amorphous InGaZnO4 with a low mass density of 5.24 g cm⁻³, In atom (bonded to 6 O; 3.03 Å from the defect) at interstitial H (charge -1; as a hydroxyl; nearest metals Ga at 2.4 Å, Zn at 2.5 Å, Ga at 2.6 Å, Zn at 2.6 Å and Zn at 3.0 Å); r2SCAN (remark: not checked against measurements; a learned potential made the glass; metals trap two of the electrons, and in HSE06 such forms are almost never as stable as charge +1; includes a lasting rearrangement of the glass; without the cell's charged background, about 0.2 eV higher per unit of positive charge; with the core hole its sign may differ); initial-state In 1s binding-energy shift (relative to its element's mean in the defect-free film) -0.54 eV; initial-state In 1s binding-energy shift (relative to the same atom without the defect) 0.03 eV
OSG network (SiCOH) of composition Si22C22O33H66 with as many CH3 groups as silicon atoms, one NH3 molecule, at one cell's lowest site, centred 1.94 Å from the nearest atom of the undisturbed glass, closest contact H to H 2.29 Å; r2SCAN+rVV10 (remark: not checked against measurements; the glass is a bond-switching model); solution energy (from the free gas, negative if bound) -0.38 eV; zero-point correction to the solution energy 0.06 eV
supported Mo_2 cluster on a single layer of WS2, unreacted with the surface; rev-vdW-DF2 (remark: the same calculation in r2SCAN+rVV10 missed its lab check); energy of the heaped or upright form less the flat-lying form 0.28 eV
gaseous Fe(dmbd)(CO), name: carbonyl(2,3-dimethylbutadiene)iron; ωB97M-V//ωB97X-D3(BJ) (remark: not checked against measurements; spin-contaminated; a ground state's spin is unsure); adiabatic electron affinity 0.80 eV
Y-doped wurtzite Al0.67Sc0.33N with Y on 8.33% of cation sites, (0001) film at -2% biaxial strain, one quasi-random Al28Sc16Y4N48 cell; PBEsol (remark: not checked against measurements); static permittivity perpendicular to c (at fixed strain) 10.55; static permittivity along c (at fixed strain) 13.64
MeSH adsorbed on bare anatase TiO2(101), coverage 0.86 per nm², intact; rev-vdW-DF2//r2SCAN+rVV10 (remark: not checked against measurements); adsorption energy (negative if bound) -0.85 eV
hafnium dioxide (HfO2) (Pca21, no. 29), C interstitial defect (C_{i}); r2SCAN with HSE06 band edges (remark: a lower state may be missing; a charge may not be stable; such peaks were too low in GaN); emission peak if radiative (hole capture at charge +1) 1.59 eV
[Ru(H2P2O7)(H2O)5]⁺ dissolved in water, octahedral, doublet, ligand bound by 1 phosphoryl O, protonated at phosphoryl O ×2; ligand, in any protonation state: pyrophosphate; ωB97M-V/SMD//B3LYP-D4 with no outer waters; Wiberg bond order from Ru to the ligand's phosphoryl O 0.50; lowest Wiberg bond order from Ru to water 0.34; highest Wiberg bond order from Ru to water 0.45